DFT results

crystal; space group; case; functional; remark; result
Ca4Ni; Pm-3m; -; r²SCAN-L; -; density of states within about 0.2 eV of the Fermi level 0.716 states/eV per atom
CaYPdAg; F-43m; -; LDA; -; "density of states within about 0.2 eV of the Fermi level 0.596 states/eV per atom; mean Fermi velocity 6.507 10⁵ m/s"
AgCu2Al; P4/mmm; -; r²SCAN; -; "density of states within about 0.2 eV of the Fermi level 0.258 states/eV per atom; mean Fermi velocity 11.26 10⁵ m/s"
YAg2Zn2; I4/mmm; -2.4% biaxial strain in the (110) plane; r²SCAN; -; "density of states within about 0.2 eV of the Fermi level 0.499 states/eV per atom; energy relative to the unstrained cell 11.32 meV/atom; mean in-plane stress, positive in tension -4.071 GPa"
Co2IrSi3; P4/mmm; on the lattice of Ru2IrSi3; LDA; -; "density of states within about 0.2 eV of the Fermi level 0.794 states/eV per atom; largest spin moment on one atom 0.000 μB"
Sc3CoIn2; P4/mmm; -2.4% biaxial strain in the (110) plane; BEEF-vdW; doubtful; "density of states within about 0.2 eV of the Fermi level 0.457 states/eV per atom; energy relative to the unstrained cell 11.61 meV/atom"
BaPt5; P6/mmm; -; HSE; doubtful; density of states within about 0.2 eV of the Fermi level 0.496 states/eV per atom
Ti3ZnAl3Si2; P-62m; -; mTASK; -; density of states within about 0.2 eV of the Fermi level 0.605 states/eV per atom
PtCu3Ag2; P-3m1; -; HSE; -; "density of states within about 0.2 eV of the Fermi level 0.254 states/eV per atom; shear modulus (Hill average) 48.40 GPa; Young's modulus (Hill average) 129.0 GPa; elastic constant C11 226.3 GPa; elastic constant C12 87.80 GPa; elastic constant C13 83.68 GPa"
TaZr2W2Mo; Amm2; -; HSE; -; density of states within about 0.2 eV of the Fermi level 0.762 states/eV per atom
Nb5Ru; P4/mmm; -; rVV10; -; density of states within about 0.2 eV of the Fermi level 0.839 states/eV per atom
Nb4B2SnSe; P-6m2; on the lattice of Nb4B2SnS; SOGGA; -; density of states within about 0.2 eV of the Fermi level 0.380 states/eV per atom